[r2SCAN+rVV10] Fe monomer at a close-packed step on Pt(100): energy at the step's foot relative to the terrace = -0.192 eV
[r2SCAN+rVV10] a single Ti adatom at a B step (with a triangular microfacet) of Ir(111) (remark: the program warned about an electronic state): energy at the step's foot relative to the terrace = -0.708 eV
[RPBE] single rhodium adatom at an A-type step, with its square microfacet, on Os(0001): energy at the step's foot relative to the terrace = -1.160 eV
[r2SCAN+rVV10] Ir monomer at a close-packed step on Au(100) (remark: the adatom is metastable, as it's lower once it enters or rearranges the surface; functionals disagree on its spin): energy at the step's foot relative to the terrace = -0.249 eV
[RPBE] single gold adatom at an A-type step, with its square microfacet, on Mg(0001) (remark: the adatom is metastable, as it's lower once it enters or rearranges the surface): energy at the step's foot relative to the terrace = -0.688 eV
[DFT-PBEsol] Mg monomer at a close-packed step on Ag(100): energy at the step's foot relative to the terrace = -0.376 eV
[r2SCAN+rVV10] a single Ag adatom at an A step (with a square microfacet) of Pd(111) (remark: the slab's magnetism may be an artefact): energy at the step's foot relative to the terrace = -0.675 eV
[RPBE] single Au atom adsorbed at the B step edge (triangular microfacet) of Rh(111): energy at the step's foot relative to the terrace = -0.443 eV
[r2SCAN+rVV10] a single Fe adatom at a close-packed step of V(110) (remark: the adatom is metastable, as it's lower once it enters or rearranges the surface; functionals disagree on its spin): energy at the step's foot relative to the terrace = -0.478 eV